First-principles data

We ran r²SCAN+rVV10 on a Va$_{Sr}^{0}$ center in Co$_{3}$SrB$_{2}$ (space group P6/mmm) (calculated in a cell of 36 atoms) and found that its electronic DOS in a window of about ±0.4 eV centered on the Fermi energy is 0.420 states/eV per atom.